When LuFeTeO6 (P-31c) is calculated with r²SCAN+U, the hole mass (in the ab plane) is 7.5 m_e and the hole mass (along c) is 28 m_e.
We ran r²SCAN on Mg4Rh2Ag (R-3m, no. 166) and found that its absorption of a small sphere in water (400 to 700 nm) is 23 μm²/μm³ and its absorption of a small sphere in water (700 to 1350 nm) is 4.4 μm²/μm³.